Task: estimate the LAK on r2SCAN geometries result for a Ga atom (bonded to 4 O at 1.84 to 1.86 Å) in amorphous InGaZnO4 of low density (4.75 g/cm³) (defect-free, quenched sample 1) (remark: such values missed their lab check; a learned potential made the glass).
Answer: ⁷¹Ga quadrupole coupling constant (C_Q) 17.0 MHz